Simulation summary

compound, functional, remark, E_a from the adsorbed reactant [eV]
"Ru–CH3C(O)CHC(CH2)O bond cleavage in adsorbed Ru(CH3C(O)CHC(CH2)O) on Ru(10-11), with both fragments staying adsorbed", r2SCAN+rVV10//rev-vdW-DF2, the same calculation in rev-vdW-DF2 missed its lab check, 0.74